r2SCAN+rVV10 predicts that MoO2Cl2 adsorbed on tetragonal SrTiO3(001) with a hydroxylated SrO termination carrying 3.3 OH shared between two Sr atoms and 3.3 lattice OH per square nanometre (coverage 0.83 per nm², intact) (remark: the real surface's reconstruction is left out; the surface is metastable, as it has a lower form; at best metastable, as a reacted form is lower in r2SCAN+rVV10) has a shortest adsorbate–surface Cl–Sr distance of 2.92 Å, a shortest adsorbate–surface O–Sr distance of 2.61 Å, a shortest adsorbate–surface Mo–O distance of 1.89 Å, a largest change in Mo-Cl bond length on adsorption of 0.370 Å and a largest change in Mo-O bond length on adsorption of 0.067 Å.